First-principles data

| Formula | Theory | Remark | Reaction barrier referenced to the separately adsorbed reactants [eV] |
|---|---|---|---|
| cyclo[CCHCH(O)CHCH]* + O* → cyclo[CCCH(O)CHCH]* + OH* on Ir(211) | rev-vdW-DF2 | this method missed its lab check | 1.49 |
| NH<sub>3</sub>(a) + Cl(a) → NH<sub>2</sub>(a) + HCl(a) on CoSi<sub>2</sub>(111) (Si-terminated) | RPBE//rev-vdW-DF2 | a lower minimum lies just before the saddle | 0.95 |
| reaction CH<sub>3</sub>C(O)CC(CH<sub>3</sub>)O* + O* → CH<sub>3</sub>C(O)CC(CH<sub>2</sub>)O* + OH* on the Mo(110) surface | RPBE//rev-vdW-DF2 | - | 1.62 |
| reaction MoOCl4* + Si* → MoOCl3* + SiCl* on Mo/Si-terminated tetragonal MoSi2(110) | RPBE//rev-vdW-DF2 | the barrier may be too low, as DFT didn't follow the whole path | 1.03 |
| the reaction CoCl2* + B* → CoCl* + BCl* on Co(0001) | RPBE//rev-vdW-DF2 | the saddle is only one stage's, and another may be higher; a lower path, on which other bonds change too, may exist; DFT didn't follow the whole path | 0.39 |
| cyclo[C(CHCH)CHCHCHCH]* + O* → cyclo[C(CHC)CHCHCHCH]* + OH* on Ru(0001) | rev-vdW-DF2 | this method missed its lab check | 1.45 |
| SiH<sub>4</sub>(a) + Cl(a) → SiH<sub>3</sub>(a) + HCl(a) on NbSi<sub>2</sub>(10-12) (Si-terminated) | r2SCAN+rVV10//rev-vdW-DF2 | the same calculation in rev-vdW-DF2 missed its lab check; only an estimate, as no saddle converged | 1.47 |
| reaction NH<sub>3</sub>* + F* → NH<sub>2</sub>* + HF* on Al-terminated γ-TiAl(110) | r2SCAN+rVV10//rev-vdW-DF2 | the same calculation in rev-vdW-DF2 missed its lab check; a lower minimum lies just before the saddle; the slab's lower magnetic state isn't used | 1.68 |
| the reaction CHCHCHCCCHO* + O* → CCHCHCCCHO* + OH* on Rh(211) | RPBE//rev-vdW-DF2 | - | 1.45 |
| reaction Ni(EtCp)* + O* → Ni* + cyclo[C(CH2CH3)(O)CHCHCHCH]* on Ni(111) | optB88-vdW//rev-vdW-DF2 | the same calculation in rev-vdW-DF2 missed its lab check; close to its periodic image, so may depend on the cell's size; DFT didn't follow the whole path | 2.04 |
| reaction TiBr4* + Si* → TiBr3* + SiBr* on Si/Ti-terminated C54-TiSi2(131) (axes a < b < c) | optB88-vdW//rev-vdW-DF2 | the same calculation in rev-vdW-DF2 missed its lab check | 1.05 |